First-principles data

| formula | symmetry | system | theory | frequency below which heat is carried (50%) [cm-1] | frequency below which heat is carried (90%) [cm-1] |
|---|---|---|---|---|---|
| orthorhombic In3Bi2S7 | Cmc21, no. 36 | at 300 K | r2SCAN+rVV10 | 27 | 100 |
| orthorhombic RhVAs | Pnma, no. 62 | at 300 K | r2SCAN | 73 | 160 |
| rhombohedral KSbO3 | R-3, no. 148 | at 300 K | r2SCAN | 66 | 197 |
| β-Lu2Si2O7 | - | at 300 K | r2SCAN | 59 | 167 |
| monoclinic SiSeS | P21/c, no. 14 | at 300 K | r2SCAN+rVV10 | 44 | 181 |
| monoclinic In2Cu2SeS3 | C2, no. 5 | at 300 K | r2SCAN | 29 | 56 |
| orthorhombic Cu2SiTe2Se | Cmc21, no. 36 | at 300 K | r2SCAN | 32 | 70 |
| low-temperature TiNaSi2O6 pyroxene | - | at 300 K | r2SCAN+U | 79 | 301 |
| trigonal TaHfInO6 | P-31c, no. 163 | at 300 K | r2SCAN | 51 | 174 |
| beta-TaON | P21/c, no. 14 | at 600 K | r2SCAN | 92 | 311 |
| 2-MnP4 | - | at 300 K | r2SCAN | 149 | 276 |
| monoclinic MnZn4OS4 | Cm, no. 8 | at 600 K | r2SCAN | 46 | 101 |
| tetragonal La2CaS2F4 | I4/mmm, no. 139 | at 300 K | r2SCAN | 67 | 191 |
| tetragonal Ga2Te5 | I4/m, no. 87 | at 600 K | r2SCAN+rVV10 | 30 | 74 |
| orthorhombic BiMgBa2Sb | Cmc21, no. 36 | at 600 K | r2SCAN+rVV10 | 28 | 70 |
| triclinic V3CuO8 | P-1, no. 2 | at 600 K | r2SCAN | 68 | 274 |
| monoclinic La4N2S3 | C2/c, no. 15 | at 600 K | r2SCAN | 39 | 334 |
| GeO2 | I-42d | at 600 K | r2SCAN | 72 | 207 |
| Co3(BO3)2 | Pnnm | at 300 K | r2SCAN+U | 75 | 208 |
| monoclinic AuAsO4 | C2/c, no. 15 | at 300 K | r2SCAN | 45 | 173 |
| CuInAl4S8 | R3m | at 600 K | r2SCAN | 45 | 150 |
| rhombohedral HfMgN2 | R-3m, no. 166 | at 600 K | r2SCAN | 102 | 276 |
| cubic AlNiMnTi | F-43m, no. 216 | at 600 K | r2SCAN | 157 | 262 |
| tetragonal V3As2O9 | P4bm, no. 100 | at 300 K | r2SCAN+U+rVV10 | 65 | 162 |
| trigonal NiLa6Ge2S14 | P3, no. 143 | at 300 K | r2SCAN | 35 | 66 |
| tetragonal Hg2CuBSe4 | I-4, no. 82 | at 300 K | r2SCAN | 19 | 90 |
| monoclinic TiAs2O7 | C2/c, no. 15 | at 300 K | r2SCAN | 65 | 205 |
| orthorhombic GaScSr2Se5 | Cmc21, no. 36 | at 600 K | r2SCAN+rVV10 | 43 | 119 |
| monoclinic Al3GaN4 | Cm, no. 8 | at 600 K | r2SCAN | 114 | 333 |
| SrCuScS3 | Cmcm | at 600 K | r2SCAN | 60 | 191 |
| tetragonal Pd2Y2O5 | P42/m, no. 84 | at 300 K | r2SCAN | 60 | 162 |
| PdGaTeO6 | C2/c | at 600 K | r2SCAN | 78 | 193 |